Calculated properties

At the HSE06 ΔSCF on r2SCAN geometries level, a vacant In site next to a W atom occupying an In lattice site (VIn–WIn) in InGaZnO4 [P2/m] (Ga and Zn ordered in rows, charge 0, on the In site with 6 O at 2.15 to 2.21 Å and the In site with 6 O at 2.17 to 2.23 Å, atom: O with 1 W at 1.83 Å, 1 Ga at 2.07 Å and 1 In at 2.43 Å, 1.8 Å from the defect) (remark: such values missed their lab check) shows a core-level O 1s binding-energy shift (relative to the same site in the perfect crystal) of 0.95 eV and a core-level O 1s binding-energy shift (relative to the mean over O's sites in the perfect crystal) of 0.85 eV.